Computed values

r2SCAN+rVV10 gives In3Bi2 (C2/c) an energy of formation of 0.04 eV/atom.
r²SCAN gives Ca3Ga3Si (C2/m) a unscreened plasma energy of free electrons of 2.79 eV, a least unscreened plasma energy over polarisations of 1.60 eV, a lowest plasmon of 12.82 eV, a sunlight absorbed by an opaque piece of 46 %, a daylight through a 10 nm film of 28 % and a width of hyperbolic range of 0.00 eV.
r²SCAN predicts that FePt3Al (C2/c) has a bulk modulus of 215 GPa.
r2SCAN+rVV10 gives C14H14AgN5O2 (P2/c) a mean Bader charge (Ag) of 0.61 e, a mean Bader charge (C) of 0.23 e, a mean Bader charge (O) of -0.64 e, a mean Bader charge (N) of -0.75 e and a mean Bader charge (H) of 0.08 e.
r2SCAN+U gives LiNpCl5 (C2/c) a sizes of spin moments (with spin-orbit coupling, Np) of 2.72 μB and a net spin moment (with spin-orbit coupling) of 2.88 μB per formula unit.
r²SCAN predicts that Na4GaRh3S8 (R-3m) has a hole mass (in the ab plane) of 1.4 m_e and a hole mass (along c) of 2.5 m_e.
r2SCAN shifted to the HSE06 gap gives CsH2F3 (P212121) a refractive index at 589 nm (along a) of 1.40, a refractive index at 589 nm (along b) of 1.41 and a refractive index at 589 nm (along c) of 1.40.
r2SCAN+rVV10 predicts that C6H13O3P (P21/m) has an elastic constant (C11) of 15.2 GPa, an elastic constant (C12) of 14.0 GPa, an elastic constant (C13) of 10.2 GPa, an elastic constant (C22) of 35.2 GPa, an elastic constant (C23) of 6.3 GPa and an elastic constant (C33) of 21.6 GPa.
r2SCAN with spin–orbit coupling predicts that Sr5Sb3F (I4/mcm) has a r2SCAN gap with the coupling of 0.82 eV.
r²SCAN gives Rb3BO3 (P21/c) a volume of 19.2 Å³/atom.
r²SCAN gives TlGa(SeO4)2 (C2/m) an elastic constant (C44) of 15.9 GPa, an elastic constant (C55) of 16.1 GPa, an elastic constant (C66) of 24.3 GPa, an elastic constant (C15) of -9.9 GPa, an elastic constant (C25) of -3.7 GPa and an elastic constant (C35) of -7.5 GPa.
r²SCAN predicts that AgZn7Al4 (P-3m1) has a wavelength (dip in reflectance) of 420 nm and a reflectance (dip in reflectance) of 80 %.
r²SCAN predicts that BaSrIn2Sn2 (P63/mmc) has an elastic constant (C11) of 76.2 GPa, an elastic constant (C12) of 29.6 GPa, an elastic constant (C13) of 22.3 GPa, an elastic constant (C33) of 46.1 GPa and an elastic constant (C44) of 31.4 GPa.
r2SCAN+U predicts that CoCrPaO6 (P-1) has an other spins edge below the valence band top of 0.16 eV and an other spins edge above the conduction band bottom of 0.82 eV.
r2SCAN+rVV10 gives CsLiPbCl4 (P21/m) an electron density of states mass of 2.8 m_e, an effective density of conduction states at 300 K of 1.2e+20 per cm³, a distance to the next conduction band of 0.09 eV, a hole mass of 2.8 m_e, a hole density of states mass of 4.6 m_e and an effective density of valence states at 300 K of 2.5e+20 per cm³.
r²SCAN gives W4SiB (P4/mcc) an elastic constant (C11) of 528 GPa, an elastic constant (C12) of 217 GPa, an elastic constant (C13) of 218 GPa, an elastic constant (C33) of 506 GPa, an elastic constant (C44) of 163 GPa and an elastic constant (C66) of 183 GPa.